DFT results

According to DFT-r2SCAN, the Mössbauer signal from 193Ir nuclei in orthorhombic V2IrPd3 (space group #25) has an isomeric shift of iridium referred to Ir metal of 0.97 mm/s.
At the GW (G0W0 from HSE06) level, tetragonal AgCuHgSnTe4 (space group #82) shows a Z factor at the valence band edge of 0.72 and a CBM quasiparticle weight Z of 0.74.